GGA-PBE predicts that the (100) surface of Ni2CuSn (Ama2) (6.4 Å film) (remark: doubtful: it includes the strain energy of another functional's geometry) has a surface energy of 1.0 J/m².